Simulation summary

Sc-substituted AlN in the rocksalt structure (Sc cation-site fraction 50%) (no applied stress, one SQS realization with cell contents Al₂₄Sc₂₄N₄₈) was studied in r²SCAN+rVV10, where its mean net Bader charge of Al equals 2.52 e, its mean net Bader charge of Sc equals 1.89 e and its mean net Bader charge of N equals -2.20 e.
wurtzite AlN with Gd on 33.3% of the cation sites ((0001) film at +1% biaxial strain, one quasi-random Al32Gd16N48 cell) was studied in r²SCAN+rVV10, where its mean net Bader charge of Al equals 2.48 e, its mean net Bader charge of Gd equals 1.86 e and its mean net Bader charge of N equals -2.27 e.